Formula  System  Theory  Remark  Surface binding energy of the solute relative to a substitutional site in bulk Ir, negative for binding, at the most stable site on either fracture surface [eV]
Sn solute atom at the Σ3 (112) symmetric tilt grain boundary about [1-10] in fcc Ir  0.72 nm² per solute atom  r2SCAN  not checked against measurements  -2.96